* (V_O + S) near the interface of monolayer MoS2 with an overlying amorphous SiO2 film, 1.8 Å deep in a-SiO2, measured from interface 1: HISS (remark: one site in one model; not checked against measurements) passivation reaction energy (negative if exothermic) exchanging atoms with orthorhombic S8 (Fermi level at mid-gap of monolayer MoS2) -2.72 eV, passivation reaction energy (negative if exothermic) from H2S, releasing H2 (Fermi level at mid-gap of monolayer MoS2) -2.22 eV
* interface between a bcc V(110) bottom crystal and a bcc W(110) top crystal, stacking from bottom to top, 9:8 coincidence cell, strain ≤ 0.1%, close-packed rows rotated by 19° from one crystal to the next: DFT (PBEsol) (remark: the same calculation in r2SCAN missed its lab check; an idealized interface) work of adhesion between lower V and upper W 5.76 J m⁻²
* interstitial H in amorphous In-Sn-Zn oxide (In:Sn:Zn = 3:1:2): HSE06 (relaxed in HSE06) (remark: a learned potential made the glass; not checked against measurements) σ over sites of the lowest single-hop barrier, proton hopping to another O, charge +1 0.21 eV
* Br-terminated Si(100)-(2×1) (one Br per dimer atom), etch step F2(g) → F (on a further Br) + F (on the site's neighbour Br), with the surface's Si-Br parted (the first reaction of F2 near the Si-Si back bond of (*Si)2SiBr2; once the site has reacted with 1 Br2), 1.18 nm² slab model: HSE06-D3(BJ)//r²SCAN+rVV10 (remark: includes the strain of a crowded layer; its k-points omit Γ, so the gap may be too wide; one ligand starts as a bridge to another atom) calculated pre-reaction bandgap of the thin slab with surface states 1.85 eV, energy of the highest occupied state of the initial slab, referenced to vacuum -6.13 eV, LUMO level of the slab before the etch step (E_vac = 0) -4.28 eV, calculated bandgap of the thin slab with surface states in the adsorbed-product configuration 1.98 eV
* polar orthorhombic (Pca21) Hf0.5Zr0.5O2 with Ge on 6.25% of the cation sites and Ti on 6.25% of the cation sites, stress-free, one quasi-random Hf14Zr14Ge2Ti2O64 cell, uniform polarization reversal with the polar and spacer layers swapping roles: DFT (r2SCAN) (remark: not checked against measurements) reaction energy of polarization switching, E_final − E_initial, without dopant rearrangement -3.6 meV per formula unit, ½ΔP on switching, c-axis component 35.5 μC/cm2
* a-SiC:H (42 at.% H, Si40C44H60), reaction Si-CH3 + HBr → Si-Br + CH4 of one molecule with one Si-CH3 bond, at one 1.89 Å bond picked for a low product, with the attacked Si bonded to 4 C, and the leaving C to 3 H and 1 Si at angles of 104°, 109° and 122° to the bond: r²SCAN on r²SCAN+rVV10 geometries (remark: not checked against measurements; the glass is a bond-switching model) initial-state energy (molecule next to the bond) referenced to the free gas and the bare glass 0.04 eV
* amorphous In-Ga-Zn oxide (In:Ga:Zn = 2:3:1), O atom (bonded to 2 In and 1 Ga; 1.91 Å from the defect) at interstitial H (charge -1; as a hydroxyl; nearest metals Ga at 2.5 Å, In at 2.6 Å, In at 2.7 Å, In at 3.0 Å and In at 3.2 Å): DFT (r2SCAN) (remark: not checked against measurements; a learned potential made the glass; it may ionize in a larger cell; metals trap two of the electrons, and in HSE06 such forms are almost never as stable as charge +1; without the cell's charged background, about 0.2 eV higher per unit of positive charge; with the core hole its sign may differ) O 1s binding energy shift in the initial-state approximation, relative to the O mean in the pristine film -0.12 eV, initial-state O 1s core-level binding energy shift relative to the same atom in the defect-free structure -0.07 eV
* water attack facilitated by NH3(aq) on the SiN_x model cluster Si(NHSiH3)(OH)2-NHSiH3 with rupture of the Si–N bond, 3 additional explicit H₂O, etchant at 1 mol L⁻¹, associative reaction path: r²SCAN-D4/SMD//B3LYP-D4 (remark: this method missed its lab check; in ωB97M-V/SMD it lies below a neighboring minimum, so is no barrier from that side) G(TS3, Si-N breaking) − ΣG(isolated reactants) at 25 °C 27.9 kJ/mol
* bare TiN(100) + 8.4 O/nm², recoil ejection of O from the surface, outermost O atom with 2 O-Ti bonds to the surface, recoil along the outward surface normal, 0.71 nm² cell, 0 K: r²SCAN molecular dynamics (remark: not checked against measurements) outward E_kin of O after escape (estimate for 11.04 eV recoil) 0.84 eV, outward E_kin of O after escape (estimate for 12.53 eV recoil) 2.77 eV
* H_i in a-In-Ga-Zn-O (In:Ga:Zn = 1:3:6), sample #2, 154 atoms: HSE06 (relaxed in HSE06) + transition-state theory with r²SCAN prefactors (remark: a learned potential made the glass; the activation energy is too high, to judge by measurements) log10 of the diffusion pre-exponential factor D0 in cm²/s, charge state +1, 100 to 400 °C -0.5
* insertion reaction ScBr3 + SiF2 → Sc(SiBrF2)Br2 in the gas phase: r²SCAN-D4//ωB97X-D3(BJ) (remark: the same calculation in ωB97M-V missed its lab check on transition metals' reaction enthalpies; a species has a lower isomer; the bond is only partly broken in the product) ΔH of reaction at 298 K -93.6 kJ/mol
* wurtzite BeO (P63mc), F on O's site, net spin 1 μB at charge -2 and 0 μB at charge -3, in a metastable form at charge -3: DD-r²SCAN (remark: one charge is never the lowest (negative U); such values missed their lab check) 0 K emission peak width (FWHM) for capture of a VBM hole by the -3 charge state 0.71 eV